Calculated properties

Crystal, Space group, System, Theory, Remark, Net spin moment of the cell [μB], Largest spin moment on one atom [μB]
monoclinic GaInP₂, Pm, "neutral In vacancy (site 2 of 3), 24-atom supercell", PBEsol, doubtful, 0.184, 0.059